DFT results

crystal; space group; method; result
Ta2VAu2; I4/mmm, #139; r2SCAN meta-GGA; "unscreened plasma energy of free electrons 3.97 eV; least unscreened plasma energy over polarisations 3.13 eV; lowest plasmon 12.77 eV; sunlight absorbed by an opaque piece 46 %; daylight through a 10 nm film 19 %; width of hyperbolic range 0.00 eV"
Ru2MnAl; Fm-3m; r2SCAN meta-GGA; "unscreened plasma energy of free electrons 2.55 eV; lowest plasmon 20.09 eV; sunlight absorbed by an opaque piece 40 %; daylight through a 10 nm film 15 %; mean interband ε2 from 800 to 2500 nm 47"
Mg2Co; I4/mcm, #140; r2SCAN meta-GGA; "unscreened plasma energy of free electrons 4.83 eV; least unscreened plasma energy over polarisations 4.76 eV; lowest plasmon 12.07 eV; sunlight absorbed by an opaque piece 38 %; daylight through a 10 nm film 24 %; width of hyperbolic range 0.00 eV"
MgPt; Pm-3m; r2SCAN meta-GGA; "unscreened plasma energy of free electrons 7.57 eV; lowest plasmon 15.59 eV; plasmonic quality −ε1/ε2 at 633 nm 0.77; sunlight absorbed by an opaque piece 26 %; daylight through a 10 nm film 26 %; mean interband ε2 from 800 to 2500 nm 19"
Au12In3Ga; P4/mmm, #123; r2SCAN meta-GGA; "unscreened plasma energy of free electrons 7.60 eV; least unscreened plasma energy over polarisations 7.35 eV; plasmonic quality −ε1/ε2 at 633 nm 1.3; sunlight absorbed by an opaque piece 23 %; daylight through a 10 nm film 36 %; width of hyperbolic range 0.00 eV"
ThPt2Ge2; P4/nmm; r2SCAN meta-GGA; "unscreened plasma energy of free electrons 4.23 eV; least unscreened plasma energy over polarisations 3.03 eV; lowest plasmon 16.12 eV; sunlight absorbed by an opaque piece 47 %; daylight through a 10 nm film 29 %; width of hyperbolic range 0.00 eV"
Ti2RuGe2; P4/mbm, #127; r2SCAN meta-GGA; "unscreened plasma energy of free electrons 2.40 eV; least unscreened plasma energy over polarisations 2.04 eV; lowest plasmon 19.70 eV; sunlight absorbed by an opaque piece 46 %; daylight through a 10 nm film 20 %; width of hyperbolic range 0.00 eV"
CaRhIn; Pnma, #62; r2SCAN meta-GGA; "unscreened plasma energy of free electrons 4.35 eV; least unscreened plasma energy over polarisations 4.03 eV; lowest plasmon 10.89 eV; plasmonic quality −ε1/ε2 at 633 nm 0.50; sunlight absorbed by an opaque piece 37 %; daylight through a 10 nm film 29 %"
Sc3Au2Al3; P-62m, #189; r2SCAN meta-GGA; "unscreened plasma energy of free electrons 4.13 eV; least unscreened plasma energy over polarisations 3.01 eV; lowest plasmon 13.59 eV; plasmonic quality −ε1/ε2 at 633 nm 0.20; sunlight absorbed by an opaque piece 37 %; daylight through a 10 nm film 25 %"
ThGe2; Cmcm, #63; r2SCAN meta-GGA; "unscreened plasma energy of free electrons 3.41 eV; least unscreened plasma energy over polarisations 2.00 eV; lowest plasmon 15.36 eV; sunlight absorbed by an opaque piece 43 %; daylight through a 10 nm film 25 %; width of hyperbolic range 0.00 eV"
NiAl2Si; Pnma, #62; r2SCAN meta-GGA; "unscreened plasma energy of free electrons 4.87 eV; least unscreened plasma energy over polarisations 4.21 eV; lowest plasmon 18.20 eV; plasmonic quality −ε1/ε2 at 633 nm 0.02; sunlight absorbed by an opaque piece 37 %; daylight through a 10 nm film 16 %"
Au4Sn; C2/m; r2SCAN meta-GGA; "unscreened plasma energy of free electrons 6.55 eV; least unscreened plasma energy over polarisations 6.33 eV; plasmonic quality −ε1/ε2 at 633 nm 1.1; sunlight absorbed by an opaque piece 25 %; daylight through a 10 nm film 24 %; width of hyperbolic range 0.00 eV"
Ba2PdGe6; P-3m1; r2SCAN meta-GGA; "unscreened plasma energy of free electrons 3.30 eV; least unscreened plasma energy over polarisations 3.08 eV; lowest plasmon 12.49 eV; sunlight absorbed by an opaque piece 48 %; daylight through a 10 nm film 27 %; width of hyperbolic range 0.00 eV"
Y4N3F; Cmmm, #65; r2SCAN meta-GGA; "unscreened plasma energy of free electrons 4.51 eV; least unscreened plasma energy over polarisations 3.96 eV; lowest plasmon 2.38 eV; width of clear window above plasmon 0.25 eV; plasmonic quality −ε1/ε2 at 633 nm 1.1; sunlight absorbed by an opaque piece 46 %"
CaZn; Cmcm; r2SCAN meta-GGA; "unscreened plasma energy of free electrons 5.13 eV; least unscreened plasma energy over polarisations 3.72 eV; lowest plasmon 10.63 eV; plasmonic quality −ε1/ε2 at 633 nm 1.5; sunlight absorbed by an opaque piece 25 %; daylight through a 10 nm film 48 %"
La2MgPd4Al3; P-4m2, #115; r2SCAN meta-GGA; "unscreened plasma energy of free electrons 4.27 eV; least unscreened plasma energy over polarisations 3.09 eV; lowest plasmon 11.97 eV; plasmonic quality −ε1/ε2 at 633 nm 0.74; sunlight absorbed by an opaque piece 33 %; daylight through a 10 nm film 39 %"
Ho4RhCd; F-43m; r2SCAN meta-GGA; "unscreened plasma energy of free electrons 1.55 eV; lowest plasmon 12.37 eV; sunlight absorbed by an opaque piece 43 %; daylight through a 10 nm film 22 %; mean interband ε2 from 800 to 2500 nm 39"
Zr3MoRh2; P-3m1, #164; r2SCAN meta-GGA; "unscreened plasma energy of free electrons 3.59 eV; least unscreened plasma energy over polarisations 3.27 eV; lowest plasmon 12.05 eV; plasmonic quality −ε1/ε2 at 633 nm 0.09; sunlight absorbed by an opaque piece 39 %; daylight through a 10 nm film 20 %"
Y5MgCu4; P4/mmm, #123; r2SCAN meta-GGA; "unscreened plasma energy of free electrons 4.25 eV; least unscreened plasma energy over polarisations 3.65 eV; lowest plasmon 11.98 eV; plasmonic quality −ε1/ε2 at 633 nm 0.43; sunlight absorbed by an opaque piece 40 %; daylight through a 10 nm film 42 %"
TcSi; P213, #198; r2SCAN meta-GGA; "unscreened plasma energy of free electrons 3.22 eV; lowest plasmon 23.54 eV; sunlight absorbed by an opaque piece 48 %; daylight through a 10 nm film 22 %; mean interband ε2 from 800 to 2500 nm 33"
SrZn4; I4/mmm, #139; r2SCAN meta-GGA; "unscreened plasma energy of free electrons 6.20 eV; least unscreened plasma energy over polarisations 5.80 eV; lowest plasmon 10.82 eV; plasmonic quality −ε1/ε2 at 633 nm 0.98; sunlight absorbed by an opaque piece 27 %; daylight through a 10 nm film 26 %"
Sc5Ni4In; P4/mmm, #123; r2SCAN meta-GGA; "unscreened plasma energy of free electrons 5.07 eV; least unscreened plasma energy over polarisations 3.45 eV; lowest plasmon 13.20 eV; sunlight absorbed by an opaque piece 43 %; daylight through a 10 nm film 41 %; width of hyperbolic range 0.00 eV"
Sc2CuGa9; P4/mmm, #123; r2SCAN meta-GGA; "unscreened plasma energy of free electrons 5.54 eV; least unscreened plasma energy over polarisations 4.61 eV; lowest plasmon 14.41 eV; plasmonic quality −ε1/ε2 at 633 nm 0.57; sunlight absorbed by an opaque piece 26 %; daylight through a 10 nm film 10 %"
Ba2MgAu3Bi4; P-4m2, #115; r2SCAN+rVV10; "unscreened plasma energy of free electrons 3.58 eV; least unscreened plasma energy over polarisations 0.84 eV; lowest plasmon 11.10 eV; sunlight absorbed by an opaque piece 49 %; daylight through a 10 nm film 26 %; width of hyperbolic range 0.07 eV"